{"compound": "A15 V3Ge", "space_group": "Pm-3n", "observed": "C44 = 70.66 GPa (A15, single crystal, 77 K)", "method": "optB86b-vdW", "elastic constant C33 [GPa]": 250, "elastic constant C44 [GPa]": 49.4, "elastic constant C66 [GPa]": 49.4}